Simulation summary

compound  space group  case  theory  remark  result
ordered Sc₀.₅In₀.₂₅Al₀.₂₅N  Pm  under uniaxial strain of -2% in the [010] direction  MACE-MPA-0 (machine-learned potential)  -  volume 14 Å³/atom
barium manganese arsenide BaMnAs  P4/nmm  cell parameters taken from BaMnP  HSEsol  doubtful  lowest optical phonon at the zone centre (negative if imaginary) 66.89 cm⁻¹
RuCo2Ag  P3m1  -  MACE-MPA-0 (machine-learned potential)  -  lowest optical phonon at the zone centre (negative if imaginary) 59.78 cm⁻¹
potassium silver bismuth chloride KAg₂BiCl₆  R-3  -  r²SCAN  -  volume 31 Å³/atom